Simulation summary

Task: estimate the ωB97M-V/SMD//B3LYP-D4 with 12 explicit outer waters result for [Cd(H3SiO4)(OH)(H2O)4] in water (octahedral, singlet, ligand bound by 1 O, protonated at O ×3; ligand, in any protonation state: silicate).
Answer: total intrinsic atomic orbital charge on the outer waters 0.04 e

Task: estimate the HSE06 at r2SCAN's lattice result for a F–H defect pair (F_O–H_i) in α-stannous oxide (P4/nmm, tetragonal) (charge 0, C2 but nearly C2v symmetry, local vibrational mode: the 3rd highest of 3).
Answer: harmonic wavenumber 622 cm-1

Task: estimate the LDA on PBEsol geometries result for random substitution of titanium by tantalum in titanium disilicide (Fddd, orthorhombic) (concentration 9% on the titanium sublattice, 2.9 per 100 sites overall).
Answer: density of states at the Fermi level 0.35 states/(eV atom)

Task: estimate the r2SCAN+rVV10 + harmonic transition-state theory on rescaled rev-vdW-DF2 geometries and vibrations result for Cl diffusion into the Si/Ti-terminated Ti5Si3(0001) surface (θ_Cl = 2.1 atoms/nm², lowest surface minimum → lowest subsurface minimum ≤ 2.15 Å deep) (remark: not checked against measurements; the slab may have a lower magnetic state).
Answer: log10 of the rate constant in s⁻¹ (200 °C) -33.0, log10 of the rate constant in s⁻¹ (300 °C) -25.2 and log10 of the rate constant in s⁻¹ (400 °C) -19.6